Compound	Space group	System	Method	Remark	Result
zinc-blende GaSb	-	As_Sb, substituted fraction x = 1/16	PBE+D3(BJ)	doubtful: it includes the strain energy of another functional's geometry	energy of substitution -0.22 eV
CdHgSe₂(112̄0) slab	P3m1, no. 156	t_film = 8.8 Å	PBE	-	electron affinity (EA) 4.60 eV
Zr₂AuSe₄	Fd3̄m, no. 227	-	GFN1-xTB (tight binding)	-	electronic density of states near the Fermi level (within about 0.4 eV) 0.876 states/eV per atom; VRH shear modulus G 16.01 GPa; E_VRH 44.82 GPa; elastic stiffness constant C11 87.43 GPa; elastic stiffness constant C12 68.22 GPa; elastic stiffness constant C44 22.54 GPa
SiGe₅N₈	Pm, no. 6	-	PBE+D3	-	calculated largest gap near EF 2.545 eV; calculated energy separation between the highest filled and lowest empty states 2.545 eV
Zn4S3Se	Pm	Ga substituting for Zn (site 3 of 4), 12.5% Ga	PBE	-	unit cell dimension a 6.408 Å; b 3.940 Å; cell length c 6.846 Å; average distance from the impurity site to the 4 nearest atoms 2.511 Å; relative change in mean atomic volume 2.782 %
ScCoSi	Pnma	(010) surface, 5.9 Å film	PBEsol	-	surface energy per unit area 2.27 J/m²
Pt₂SSe₃	Pm, no. 6	Cr_Pt (next to 2 S and 4 Se), substituted fraction x = 1/8	PBE	-	electronic density of states near the Fermi level (within about 0.4 eV) 0.196 states/eV per atom; electron spin polarization in an energy window around EF 7.62 %; total spin magnetic moment of the cell 2.845 Bohr magnetons; max. atomic spin moment ms 3.211 Bohr magnetons
Mg₂Hg	Pnma, no. 62	neutral Va_Mg (site 1 of 2), simulation box of 24 atoms	PBEsol	-	average displacement of first-nearest-neighbor atoms away from the defect site -0.045 Å; largest host-atom relaxation distance 0.223 Å